Simulation summary

PBE0-D3(BJ)//ωB97X-D3(BJ) gives the gas-phase dissociation Sn(OH)4 → Sn(OH)3 + OH (remark: not checked against measurements) a bond dissociation energy at 0 K of 3.59 eV.
ωB97M-V/SMD//B3LYP-D4 predicts that the oxidation of the Si–H bond in the silicon cluster model Si(SiH₃)(OH)₂–H by peracetic acid in water (3 further explicit waters, etchant at 1 mol/L, multistep oxidation) (remark: this method missed its lab check) has a ΔG‡(25 °C, largest rise from reactants or any earlier minimum) of 103.1 kJ/mol, a common logarithm of the transition-state theory (TST) rate per bond per second in 1 molar etchant at 25 °C of -5.3 and a log k2 (Eyring, per bond, k2 in M⁻¹ s⁻¹, 25 °C, infinite dilution) of -5.3.
PBEsol predicts that wurtzite-structure GaN with 8.33% of its cation sites occupied by Sc (stress-free, one quasi-random Ga44Sc4N48 cell, lowest unconstrained path found for polarization reversal in 48 formula units) (remark: not checked against measurements) has an energy barrier for polarization reversal of 102.0 meV per formula unit.
transition-state theory on ωB97M-V//r2SCAN+rVV10 gives the reaction MoO2Br2 → MoO2Br* + Br* on amorphous TiO2 with 4.1 OH per nm² (1.46 nm² cell, gas at 10 Pa) (remark: r2SCAN+rVV10 missed its lab check on sticking probabilities; one patch of a glass that a learned potential made; the saddle may be that of another motion; with estimated vibrations) a log10 of the surface reaction rate constant relative to the adsorbed state, k in s⁻¹, T = 250 °C of 10.5.
RPBE ΔSCF on r2SCAN+rVV10 geometries predicts that an O atom (in C5HF6O2; bonded to C, and to 3 Mo of the surface; one of 2 alike) of reacted hexafluoroacetylacetone (enol) (split into C5HF6O2 (on Mo) and H (on O)) on Mo(110) surface with a 1/2 ML (2×1) oxygen overlayer in threefold sites (coverage 0.89 per nm²) (remark: not checked against measurements; other products may be lower) has a core-level O 1s binding-energy shift (relative to O bonded to C in gaseous Hhfac, after adding the adsorbate-free surface's work function) of -1.73 eV.
a collision-limit estimate on r2SCAN-D4//PBE0-D3(BJ) predicts that the gas-phase reaction GaCl2(NHEt) → GaCl2 + NHEt (remark: not checked against measurements) has an upper limit of log10 k∞ (k∞ in s⁻¹) at 200 °C of -15.1, an upper limit of log10 k∞ (k∞ in s⁻¹) at 300 °C of -9.1 and an upper limit of log10 k∞ (k∞ in s⁻¹) at 400 °C of -4.9.
r2SCAN gives wurtzite-structure GaN with 8.33% of its cation sites occupied by In ((0001) film at +2% biaxial strain, one quasi-random Ga44In4N48 cell) (remark: not checked against measurements) a lattice constant a of 3.279 angstrom and a c-axis lattice parameter of 5.175 angstrom.
RPBE//rev-vdW-DF2 predicts that the CH₃C(C)CH₃ adsorbate on Ru(101̄5) (remark: the same calculation in rev-vdW-DF2 missed its lab check) has a ΔE_form (ref. CH₄(g) and H₂(g)) of 3.88 eV.